Relaxed structures from a DFT study of Zn on Hf's site near the interface of amorphous HfO2 on amorphous In3GaZn2O8

They can include metastable forms and reference structures, such as a clean host or a free molecule. Learned potentials proposed many of the starting structures, and made any amorphous part.

A periodic cell (Ga20Hf79In60O320Zn41, charge -1, net moment 1 μB), relaxed in HSE06:
520
Lattice="11 11 0 -11 11 0 0 0 26.6804" pbc="T T T"
O -5.773 14.406 0.057
O 4.348 5.924 0.346
In -9.286 9.344 0.254
In 1.696 9.281 0.257
O 4.334 16.829 0.316
O -5.717 10.947 0.599
O 5.029 11.083 0.553
Ga 0.848 4.074 0.72
O -7.535 8.345 0.666
O 3.467 8.366 0.73
Ga 0.831 15.098 0.739
In -1.32 1.824 0.948
O -0.482 5.395 0.9
O -0.496 16.417 0.917
In -1.374 12.846 0.963
O 0.399 7.807 1.101
Zn -5.977 12.778 1.061
Zn 5.04 12.942 1.112
O 0.428 18.817 1.094
O -3.97 5.328 1.424
Zn -4.082 7.432 1.438
Zn 6.908 7.46 1.439
O -3.952 16.39 1.421
O -3.528 9.651 1.497
O 7.442 9.696 1.463
O -2.128 7.346 1.572
O -2.126 18.393 1.574
In -1.402 9.426 1.771
In -1.38 20.419 1.802
O 0.608 2.627 1.928
O 1.959 5.088 1.922
O 0.686 10.237 1.898
O 0.594 13.618 1.907
O 0.683 21.232 1.941
In -6.188 9.524 2.003
In 4.824 9.575 1.975
In -9.106 11.968 1.984
In 1.886 11.969 1.953
O 1.937 16.088 1.954
In 3.653 6.591 2.139
Zn -5.21 15.093 2.086
In 3.653 17.557 2.079
In -2.101 5.269 2.335
Zn -3.827 11.411 2.268
Zn 7.209 11.45 2.264
Ga 0.72 6.459 2.36
O 3.545 13.186 2.446
Zn 5.935 15.163 2.437
In -2.117 16.295 2.367
Ga 0.728 17.486 2.38
O -1.776 11.442 2.48
O 9.232 11.436 2.482
O -7.43 13.155 2.454
O -4.572 13.275 2.483
O 6.436 13.313 2.513
O -1.827 3.218 2.777
O -5.636 7.64 2.768
O 5.375 7.69 2.77
O -1.838 14.239 2.784
O -7.897 10.422 2.966
O 3.088 10.445 2.955
Zn 3.051 3.852 3.247
O 4.642 5.052 3.348
O 2.08 7.374 3.263
Zn 3.009 14.86 3.265
O 2.119 18.378 3.251
O 4.598 16.062 3.437
O 5.763 10.75 3.547
O -0.5 5.965 3.64
O -5.242 10.704 3.592
O -0.501 17.003 3.648
In 1.496 9.268 3.688
In 1.517 20.258 3.709
O -0.766 9.119 3.878
Zn -6.771 11.877 3.862
Zn 4.203 11.887 3.854
Zn -3.316 13.469 3.936
O -0.756 20.121 3.906
In 0.009 3.395 3.996
Zn 7.764 13.449 3.966
In -0.014 14.378 4.001
O -3.103 5.634 4.236
O 0.651 1.312 4.32
O 0.643 12.305 4.306
O -3.078 16.659 4.27
In -1.088 11.148 4.505
In 9.933 11.146 4.52
In 5.784 6.547 4.618
In -1.778 7.396 4.644
O 1.868 4.018 4.734
In -5.253 6.59 4.662
In -1.774 18.41 4.676
O 1.836 15.01 4.757
O -3.738 8.096 4.885
O 7.262 8.109 4.862
O -3.013 11.7 4.947
O 7.998 11.689 4.947
In -4.375 9.941 5.336
In 6.609 9.944 5.308
O -7.543 12.316 5.525
O 3.448 12.335 5.517
O -1.191 3.694 5.644
O 3.822 6.902 5.645
O 1.823 9.295 5.737
O -3.933 14.11 5.69
O 7.067 14.103 5.685
O -1.187 14.704 5.66
O 3.811 17.91 5.685
Ga -2.91 4.663 5.848
O -9.172 9.291 5.759
Ga -2.902 15.661 5.863
In 2.598 5.267 6.212
In 1.504 12.117 6.249
In 2.588 16.263 6.223
O -4.692 5.518 6.346
O 4.715 9.715 6.309
In -9.484 12.116 6.259
O -4.693 16.521 6.346
O -6.269 9.701 6.357
O -1.111 7.899 6.537
Ga -7.664 8.469 6.53
Ga 3.335 8.462 6.491
O -0.372 11.024 6.52
O 10.636 11.022 6.532
O -1.111 18.907 6.565
Ga -6.754 11.401 6.927
Ga 4.236 11.406 6.911
In -3.382 12.434 6.939
In 7.609 12.425 6.949
Zn -5.495 14.601 6.869
Zn 5.503 14.6 6.87
Zn 0.29 9.162 6.96
Zn 0.295 20.162 6.981
O -3.563 10.368 7.214
O 7.41 10.361 7.199
O -5.44 12.572 7.403
O 5.55 12.573 7.397
O 3.829 4.261 7.489
O -2.203 5.296 7.462
O 1.018 5.496 7.482
O 3.827 15.261 7.493
O -2.205 16.295 7.481
O 1.014 16.501 7.497
In -0.433 3.962 7.664
In -0.431 14.962 7.676
O 0.838 2.238 7.926
Ga -1.859 7.031 7.932
O -8.278 11.28 7.926
O 2.716 11.278 7.912
O 0.836 13.236 7.923
Ga -1.859 18.027 7.952
O -1.933 2.299 8.069
O -1.933 13.301 8.076
Zn -4.638 6.05 8.165
O 2.811 8.098 8.229
Zn -4.642 17.051 8.164
O 2.812 19.1 8.264
In -0.712 11.565 8.564
In 10.293 11.57 8.57
O -3.468 7.549 8.736
O 7.529 7.547 8.744
O -4.673 15.079 8.813
O 6.327 15.079 8.809
O 0.462 9.749 8.854
O 0.465 20.753 8.872
Zn 1.471 6.711 8.969
Zn 1.467 17.712 8.985
In -3.975 9.657 9.09
In 7.02 9.651 9.082
O -0.599 7.005 9.282
O -0.597 18.008 9.299
Zn -5.578 12.324 9.415
Zn 5.414 12.317 9.409
Zn -8.873 12.916 9.36
Zn 2.126 12.911 9.354
In 4.298 4.459 9.534
In -8.395 9.777 9.534
In 2.604 9.768 9.514
In 4.298 15.459 9.537
O -5.985 10.391 9.582
O 5.007 10.384 9.571
In -2.986 3.35 9.744
O -1.971 10.032 9.741
O 9.024 10.031 9.734
O -3.714 12.252 9.743
O 7.28 12.25 9.727
In -2.985 14.35 9.749
O -0.971 4.22 9.789
O -5.739 6.413 9.823
O 5.261 6.412 9.827
O -0.971 15.223 9.799
O 3.977 13.45 9.886
O -7.021 13.45 9.891
O 2.654 5.642 10.245
Ga -0.507 8.786 10.251
O 2.655 16.642 10.254
Ga -0.509 19.79 10.262
O -0.585 1.183 10.524
O -0.581 12.186 10.518
O 1.317 8.022 10.7
O 2.31 11.428 10.737
O 1.32 19.023 10.717
Ga -1.206 5.889 10.772
O -8.691 11.435 10.751
Ga -1.209 16.891 10.786
In -4.002 7.041 10.977
In 6.996 7.042 10.982
In 3.77 7.164 11.134
In 3.769 18.172 11.127
O 1.64 2.949 11.184
O -2.997 5.256 11.161
O -4.362 9.058 11.161
O 6.632 9.058 11.154
In 8.509 11.571 11.247
O 1.643 13.949 11.188
O -3 16.256 11.171
O -1.843 7.647 11.32
In -2.48 11.573 11.257
O -1.847 18.651 11.329
O -7.429 9.136 11.541
O 3.564 9.13 11.532
Ga -5.84 10.123 11.54
Ga 5.151 10.117 11.533
In -0.397 3.014 11.581
In -0.395 14.015 11.583
O -2.492 2.695 11.766
Zn 0.751 11.37 11.842
O -2.488 13.697 11.773
Zn -10.252 11.372 11.853
In -7.445 12.91 11.925
In 3.554 12.907 11.92
O 4.035 4.053 12.117
In 2.025 4.768 12.103
O -0.205 9.672 12.079
O 4.036 15.052 12.115
In 2.026 15.768 12.11
O -0.209 20.675 12.087
O -0.132 5.217 12.163
O -5.583 11.876 12.23
O 5.414 11.87 12.219
O -0.131 16.221 12.171
O -5.601 6.736 12.538
O 5.401 6.733 12.547
In 1.315 8.309 12.775
In 1.312 19.308 12.788
Zn -2.956 4.202 12.903
Zn -2.966 15.197 12.91
O -2.94 10.69 13.032
O 8.053 10.69 13.024
In -1.886 8.784 13.076
In -1.888 19.787 13.084
O -0.172 1.51 13.163
O 2.59 6.581 13.159
O -0.175 12.5 13.157
O 2.591 17.581 13.171
Ga 4.967 5.083 13.278
Ga 4.969 16.086 13.271
O -8.381 12.006 13.57
O 2.616 12 13.562
O 5.2 9.848 13.669
O -5.794 9.854 13.678
O -4.619 15.077 13.81
O 6.39 15.091 13.797
O -0.306 7.478 13.852
O -0.311 18.479 13.861
O 1.233 3.922 13.953
Zn -5.13 8.042 13.967
Zn 5.864 8.04 13.979
O 1.226 14.922 13.954
O -3.271 7.734 14.098
O 7.724 7.738 14.103
Hf -4.643 11.416 14.219
Hf 6.357 11.408 14.209
Zn -7.625 10.366 14.335
Zn 3.371 10.362 14.331
O -1.805 4.588 14.416
Hf -0.029 5.569 14.369
O -1.813 15.589 14.419
Hf -0.035 16.569 14.376
O 2.234 8.763 14.636
O 2.233 19.765 14.646
Hf 1.196 2.026 14.696
Zn -1.212 11.725 14.704
Zn 9.789 11.736 14.702
Hf 1.189 13.021 14.685
O 4.311 5.297 15.011
O 4.318 16.296 15.007
O -5.798 12.918 15.115
O 5.214 12.923 15.094
Hf 3.125 6.998 15.341
Hf 3.128 17.991 15.339
O 0.492 10.947 15.398
O -10.506 10.95 15.392
O -2.928 11.46 15.394
O 8.074 11.451 15.388
Zn -2.707 6.713 15.572
Zn -2.715 17.712 15.573
O -0.554 2.44 15.667
O -6.11 7.971 15.658
O 4.887 7.973 15.673
O -0.558 13.439 15.66
O 1.483 5.906 15.813
Hf -5.191 14.892 15.786
Hf 5.828 14.896 15.772
O 1.479 16.91 15.82
O -0.988 5.945 16.25
O -5.13 10.768 16.196
O 5.861 10.764 16.182
O 2.464 13.376 16.229
O -7.878 10.717 16.29
O 3.121 10.716 16.288
O -8.543 13.363 16.256
O -0.998 16.947 16.254
Hf -1.738 3.865 16.442
O -4.04 5.444 16.387
O -3.527 13.808 16.397
O 7.49 13.808 16.388
Hf -1.75 14.858 16.44
O -4.058 16.451 16.384
Hf -9.627 9.741 16.679
Hf 1.374 9.736 16.687
Hf 4.342 12.214 16.845
Hf -6.652 12.202 16.875
O -3.352 7.927 17.065
O 7.635 7.937 17.064
O 2.467 7.828 17.244
Hf -5.186 8.92 17.189
Hf 5.804 8.936 17.201
Hf -3.224 11.917 17.326
Hf 7.788 11.924 17.316
O 4.675 14.388 17.338
O 2.483 18.829 17.253
O -0.205 8.289 17.385
O -6.35 14.385 17.355
O -0.206 19.296 17.374
O 0.156 4.118 17.603
Hf 0.655 6.416 17.643
O 0.13 15.112 17.598
Hf 0.644 17.421 17.647
O -1.541 10.689 17.678
O 9.47 10.698 17.669
Hf 2.037 3.318 17.932
Hf 2.009 14.315 17.909
O -1.75 2.09 18.248
O -2.353 4.664 18.219
O -1.756 13.087 18.237
O -2.374 15.662 18.215
O 5.946 12.271 18.325
Hf -3.917 17.032 18.345
Hf -1.96 19.82 18.336
Hf -3.911 6.022 18.354
O -5.691 7.378 18.411
O 5.309 7.4 18.44
Hf -1.956 8.807 18.351
O -5.053 12.272 18.356
O -6.504 9.884 18.504
O 4.495 9.899 18.529
O -3.787 10.007 18.514
O 7.219 10.028 18.514
O -9.716 10.681 18.471
O 1.287 10.679 18.476
O 2.194 5.196 18.718
O -7.618 12.889 18.723
O 3.363 12.893 18.676
O 2.177 16.182 18.702
O 0.905 2.139 19.129
O 0.899 13.137 19.124
Hf -0.512 0.579 19.233
Hf -0.517 11.573 19.233
O -5.039 15.827 19.31
O 5.98 15.814 19.33
Hf -0.931 3.689 19.441
Hf -7.38 8.136 19.38
Hf 3.643 8.158 19.435
Hf 5.246 13.998 19.446
Hf -0.956 14.687 19.438
O -0.299 5.897 19.509
O -2.65 7.191 19.508
Hf -5.75 14.019 19.48
O -0.317 16.884 19.5
O -2.651 18.204 19.493
O 1.501 18.718 19.731
O 1.534 7.742 19.769
O -0.968 9.49 19.993
Hf -5.105 10.638 20.033
Hf 5.892 10.709 20.025
O -0.98 20.497 19.989
Hf -8.508 11.67 20.11
Hf 2.491 11.697 20.097
O -4.174 13.494 20.539
O 6.826 13.452 20.518
Hf 1.542 5.798 20.648
Hf 1.526 16.783 20.635
O 3.613 17.549 20.642
O -1.15 1.958 20.709
O -2.273 4.508 20.73
O 3.642 6.565 20.689
O -8.28 9.703 20.72
O 4.512 12.04 20.724
O -1.17 12.952 20.693
O -2.288 15.527 20.727
O 2.718 9.742 20.762
O -6.484 11.985 20.757
O -5.922 8.967 20.865
O 5.065 9.039 20.912
O 0.505 4.011 21.03
O -10.359 11.186 21.003
O 0.629 11.199 21.006
O 0.48 14.999 21.03
O 4.285 14.678 21.137
Hf -1.699 17.363 21.134
Hf -1.689 6.347 21.154
Hf 0.705 9.091 21.206
O -6.695 14.709 21.198
Hf 0.714 20.075 21.177
O -3.645 10.614 21.339
O 7.328 10.65 21.364
O -8.679 12.927 21.721
O 2.293 12.93 21.729
O 0.118 6.993 21.887
O 0.109 17.99 21.869
Hf -3.494 3.494 22.005
Hf -3.509 14.538 22.03
Hf 0.346 2.157 22.093
O -2.942 7.607 22.111
Hf 0.3 13.153 22.091
O -2.953 18.633 22.093
Hf 4.395 16.471 22.209
Hf 4.378 5.504 22.285
O -4.584 5.197 22.383
O -4.6 16.261 22.395
O 2.255 16.639 22.532
O 2.253 5.646 22.56
Hf -7.077 9.064 22.605
Hf 3.896 9.174 22.61
Hf -2.802 9.527 22.677
Hf 8.22 9.548 22.654
Hf -6.831 13.182 22.738
Hf 4.154 13.155 22.658
O 1.964 8.579 22.833
O -0.78 9.401 22.805
O -6.543 11.057 22.752
O 1.972 19.551 22.802
O -0.77 20.406 22.78
O -2.137 5.35 23.086
O 4.242 11.059 23.129
O -2.156 16.38 23.078
O -6.18 7.328 23.208
O -2.089 2.614 23.283
O 4.786 7.417 23.29
O -4.793 13.435 23.27
O 6.204 13.372 23.264
O -2.07 13.641 23.251
O 4.04 15.055 23.635
O 0.595 0.682 23.71
O 4.049 4.069 23.729
O 0.579 11.7 23.727
O 0.465 3.247 23.817
Hf -3.743 6.592 23.8
Hf 1.345 6.889 23.84
O 0.44 14.271 23.817
Hf -3.739 17.625 23.793
Hf 1.347 17.874 23.821
O 7.281 8.678 24.249
O -2.383 10.935 24.209
O 8.621 10.927 24.243
O -3.773 8.661 24.252
Hf -1.234 4.193 24.546
O -7.774 12.675 24.481
Hf -1.275 15.211 24.536
O 3.199 12.827 24.55
O -7.094 9.29 24.683
Hf -0.516 10.265 24.703
Hf -3.467 12.681 24.665
Hf 7.55 12.726 24.681
Hf -0.478 21.255 24.674
O -0.076 5.93 24.906
O 3.72 9.257 24.856
O -4.877 11.265 24.919
O -0.076 16.928 24.903
O -5.261 5.833 24.995
O 5.749 5.854 25.008
O 6.146 11.224 24.967
O 2.827 17.364 25.025
O 2.814 6.349 25.067
O 0.581 8.531 25.238
O 0.609 19.527 25.226
Hf 1.293 1.832 25.261
Hf 4.136 11.159 25.287
Hf 1.175 12.916 25.264
Zn -6.825 11.126 25.447
O -2.983 14.532 25.444
O -2.939 3.528 25.487
O -2.607 6.284 25.485
O -2.596 17.291 25.487
Hf -6.503 7.497 25.551
Hf 4.496 7.475 25.602
Hf 3.863 15.409 25.604
Hf 3.87 4.453 25.686
Hf 7.329 9.921 26.067
Hf -3.822 9.951 26.096
O -0.093 0.529 26.194
O -0.368 3.096 26.201
O 2.198 3.525 26.244
O -1.737 9.171 26.196
O -0.147 11.585 26.199
O -0.414 14.141 26.204
O -1.689 20.163 26.201
Zn -4.218 4.736 26.29
O 2.164 14.558 26.255
Zn -4.113 15.834 26.271
Hf -1 7.144 26.357
O 5.264 14.234 26.402
Hf -0.955 18.138 26.365
O 6.056 8.36 26.547
O 2.378 11.341 26.521
O -4.95 8.286 26.575
O -8.585 11.374 26.625
O -3.025 11.992 26.611
O 7.99 11.978 26.627
